Simulation summary

According to r²SCAN, tetragonal AgBeCdInPo<sub>4</sub> [I-4, No. 82] has a density of 7.17 g/cc, a decomposition energy ΔE<sub>d</sub> (compound minus competing phases) of 41 meV/atom, a cohesive energy (E<sub>coh</sub>) of 2.55 eV per atom and a D(E<sub>F</sub>) of 0.00 per eV per atom.